Within HSE06 ΔSCF on r2SCAN geometries, the complex formed by substitutional lanthanum on the zirconium site and an oxygen vacancy defect (LaZr–VO) in zircon (O4SiZr) (charge -1, atom: Si with 3 O at 1.67 to 1.69 Å, 1.5 Å from the defect) (remark: such values missed their lab check; the frozen core may make Si's shifts 10 to 20% too large) is found to have a Si 2p core-level shift relative to the perfect crystal of -1.53 eV.